Computed values

rhombohedral Zn3Sr (space group R-3m) was studied in r2SCAN, where its computed bandgap energy equals 0.00 eV.
tetragonal Ni2CuMgC (space group P4/mmm) was studied in HSE06, where its computed bandgap energy equals 0.00 eV.
tetragonal RuTa2 (space group I4/mmm) was studied in revTPSS, where its computed bandgap energy equals 0.00 eV.
Within r2SCAN, tetragonal Ag2PdY3 (space group P4/mmm) (at 0.5 GPa) is found to have a computed bandgap energy of 0.00 eV.
Within r2SCAN50, cubic RhNaCs2F6 (space group Fm-3m) (+1.5% biaxial strain in the (001) plane) is found to have a computed bandgap energy of 8.85 eV.
tetragonal ordered Na2.5Li0.5Sb (space group P4/mmm) was studied in HSE06, where its computed bandgap energy equals 1.07 eV.
tetragonal AlPtRhHf (space group I-4m2) was studied in vdW-DF3-opt1, where its computed bandgap energy equals 0.00 eV.
Within DD-RSH-CAM, Sc2Se2Te (space group Immm) (remark: doubtful: the k-points may have missed a band edge, or a crossing of bands) is found to have a computed bandgap energy of 1.70 eV.
tetragonal zirconium orthogermanate (space group I41/amd) was studied in DD-r2SCANH, where its computed bandgap energy equals 7.41 eV.
orthorhombic CsClF2 (space group Pnnm) was studied in HSE06, where its computed bandgap energy equals 5.74 eV.
La3Bi6Sb2As (space group C2/m) was studied in HISS, where its computed bandgap energy equals 0.00 eV.
Al5N2P3 (space group R3m) was studied in evGW@r2SCAN, where its computed bandgap energy equals 1.17 eV.
Within TPSSh, Li2ThSnSe4 (space group P2/m) is found to have a computed bandgap energy of 1.35 eV.
rhombohedral ordered Ge0.4Si0.6 (space group R-3m) was studied in BEEF-vdW, where its computed bandgap energy equals 0.75 eV.
Within PBEsol+DMFT, rhombohedral TiVCN (space group R3m) is found to have a computed bandgap energy of 0.00 eV.
Within LDA, tetragonal SnMnNa2Te4 (space group P-4) is found to have a computed bandgap energy of 0.30 eV.
tetragonal Be2BaP2 (space group I4/mmm) was studied in HSE12, where its computed bandgap energy equals 1.07 eV.
Within HISS, orthorhombic GePb3C3Sn (space group Amm2) is found to have a computed bandgap energy of 0.00 eV.
Within HSE12, monoclinic KH2N (space group Cm) is found to have a computed bandgap energy of 3.75 eV.
Within B1WC, tetragonal ordered Rb0.5K1.5S (space group P-4m2) is found to have a computed bandgap energy of 3.20 eV.
Within LDA (VWN), orthorhombic ordered AlP0.5As0.5 (space group Pmc21) (at 6 GPa) is found to have a computed bandgap energy of 1.51 eV.
Within HSE06, monoclinic InCrCu2O4 (space group C2/m) (remark: not the ground state) is found to have a computed bandgap energy of 2.21 eV.
InGa3Al3As7 (space group R3m) was studied in HSE06, where its computed bandgap energy equals 1.10 eV.
trigonal GaBP2 (space group P3m1) (+2.4% biaxial strain in the (10-10) plane) was studied in WC (remark: doubtful: the gap is so narrow that the bands may be crossed or inverted), where its computed bandgap energy equals 0.02 eV.
monoclinic ordered GeS0.5Te0.5 (space group Cm) was studied in HSE06, where its computed bandgap energy equals 0.94 eV.
Within BLYP, hexagonal MoZrN2 (space group P-6m2) is found to have a computed bandgap energy of 0.00 eV.
MgZnTe2 (space group P3m1) was studied in r2SCAN, where its computed bandgap energy equals 1.82 eV.
Within HSE06, CrTiSi3C5 (space group P3m1) is found to have a computed bandgap energy of 0.84 eV.
Within evGW0@r2SCAN, cubic AuBa2P (space group Fm-3m) is found to have a computed bandgap energy of 1.10 eV.
orthorhombic Ga3PAs2 (space group Imm2) (on the lattice of In3PAs2) was studied in rMS-RPBEl, where its computed bandgap energy equals 0.00 eV.
Within evGW0@PBEsol, tetragonal ZnMg2O3 (space group I4/mmm) (+2.4% uniaxial strain along [110]) is found to have a computed bandgap energy of 4.82 eV.
Within PBEsol, Mo3Al2 (space group P4/mbm) is found to have a computed bandgap energy of 0.00 eV.